DFT results

Calculations on ordered Ge₀.₃₇₅Sn₀.₃₇₅Si₀.₂₅ in Cm with SevenNet-l3i5 (machine-learned potential) yield a polycrystalline P-wave velocity of 4.224 km s⁻¹, a transverse elastic wave velocity in the polycrystal of 2.095 km s⁻¹ and an elastic Debye temperature θD of 234.7 K.
With MS-PBEl, we obtain for a neutral Ag-on-Bi antisite in AgZnBi in C2/m (24-atom cell) a density of electronic states g(E) within roughly 0.4 eV on either side of the Fermi level of 0.314 states/eV per atom.
With DFT-r2SCAN, we obtain for WMo₂Co₂ in I4mm an enthalpy of formation of 0.12 eV atom⁻¹.
With PET-OMat-S (machine-learned potential), we obtain for Ta₃Mo in P2₁/m a mean atomic volume of 17.6 Å3/atom.
With DFT-r2SCAN, we obtain for PrCu₂Sn₂ in P4/nmm a mean atomic volume of 21.3 Å3/atom.
With DFT-r2SCAN, we obtain for Hf_Ta in Ta₂Ir₆B in Fm3̄m (1 of 8 replaced) an a-axis length of 8.002 angstrom, a ⟨dNN⟩ (dopant site, 12-fold coordination) of 2.863 angstrom and a per-atom volume change ΔV/V0 of 0.278 %.
Calculations on InAlTe₃ in P2₁/c with r2SCAN+D4 yield an average electron effective mass of 0.54 m0.
Calculations on NbSnPb in Cc with PET-MAD-S 1.6 (machine-learned potential) yield a G_Hill of 45.52 GPa, a VRH Young's modulus of 116.1 GPa, an ω_max(Γ) of the simulation cell of 223.7 cm⁻¹, an excess enthalpy over a mechanical mixture of Fddd NbSn₂ and Fddd NbPb₂ of 2.289 meV/atom, a Poisson's ratio from the Hill-averaged bulk and shear moduli of 0.275 and a polycrystalline P-wave velocity of 3.849 km s⁻¹.
With N12, we obtain for V_Te⁰ (site 1 of 5) in La₄BiTe₇ in P4̄m2 (24-atom cell, chemical potentials of the pure elements) (remark: doubtful: it includes the strain energy of another functional's geometry) an E_f of 2.38 eV.
Calculations on V_P⁰ in indium(III) phosphate in I4₁/amd (36 atoms/cell) with DFT-PBEsol yield a net spin magnetic moment per cell of 1 μ_B and a maximum local spin moment of 0.283 μ_B.
Calculations on the (100) facet of double perovskite Sr₂CuOsO₆ (5.3 Å slab) with DFT (LDA) yield a density of electronic states g(E) within roughly 0.2 eV on either side of the Fermi level of 0.461 states/eV per atom and a maximum local spin moment of 0.000 μ_B.
With mBJ, we obtain for V_Li⁰ in lithium iodate in P3 (30 atoms/cell) a calculated maximum gap around the Fermi energy of 4.363 eV and a calculated energy gap between occupied and unoccupied states of 0.000 eV. In experiments on undoped LiIO3 (P63), the band gap is 4.0 eV (298 K).